Calculated properties

SiO2(101) (α-cristobalite, 4.9 single silanols/nm²), reaction O-SiH2I* + O → O-SiHI* + OH (hydrogen abstraction by a radical; following O-H* + SiH2I2 → O-SiH2I* + HI; the grafted Si is bonded to one O of the surface), 1.63 nm² cell by r2SCAN+rVV10 -> post-step minus pre-step surface dipole moment per cell (outward positive, any released gas excluded) 0.01 e Å